Computed values

Q: What does DFT (r2SCAN) give for strontium orthogermanate (Ama2, #40)?
A: The unit-cell parameter a is 7.925 Å, the lattice constant b is 9.356 Å, the unit-cell parameter c is 5.889 Å, the crystal density is 4.744 g/cm^3 and the average nearest-neighbor distance ⟨d_NN⟩ is 1.945 Å.

Task: estimate the PET-OMat-S (machine-learned potential) result for Sc4PtAuAg6 (I4mm).
Answer: atomic volume 18.7 Å³/atom

Task: estimate the vdW-DF3-opt2 result for LaBi3Mo4N12 (C2).
Answer: atomic volume 16.3 Å³/atom

Task: estimate the DFT (r2SCAN) result for FePdPt2Ni4 (P-4m2, #115).
Answer: ΔH_f -0.14 eV per atom

Q: What does DD-r2SCANH give for Sr2SeTe (P4/nmm, #129)?
A: The theoretical direct gap E_g,dir is 3.160 eV.

Task: estimate the v2-sregTM result for FeSi-type chromium monogermanide.
Answer: density of electronic states g(E) within roughly 0.2 eV on either side of the Fermi level 0.841 states/eV per atom, electron spin polarization in an energy window around E_F 42.26 % and largest local spin magnetic moment μ_spin 1.140 μ_B

Task: estimate the DFT (PBEsol) result for TaIrCo4 (F-43m, #216) (+0.75% (001) biaxial strain).
Answer: atomic volume 12.0 Å³/atom

Task: estimate the hybrid DFT (HSE06) result for copper antimony ditelluride (Cmmm, #65).
Answer: theoretical energy band gap 0.00 eV

Task: estimate the DFT (LDA) result for Pd5PbAs (P4/mmm, #123).
Answer: density of electronic states g(E) within roughly 0.2 eV on either side of the Fermi level 0.438 states/eV per atom

Q: What does hybrid DFT (HSE06) give for Mg2Be3Se4Te (Imm2, #44)?
A: The ΔH_f is -0.96 eV per atom.

Task: estimate the PET-OMAD-S (machine-learned potential) result for CuIn3Sb2Te2 (P-4m2, #115).
Answer: atomic volume 32.1 Å³/atom

Q: What does hybrid DFT (HSE06) give for Cs2InBr5 (P4/mmm, #123)?
A: The m_e* is 0.52 m_0.